DFT results

We ran r²SCAN on SnGa4Rh5 [P4/mmm] and found that its volume is 14.2 Å³ per atom.

We ran r²SCAN on Na3PSe3S [R3c] and found that its nearest neighbours (P–S) is 2.04 Å, its nearest neighbours (P–Se) is 2.23 Å and its nearest neighbours (Na–S) is 2.83 Å.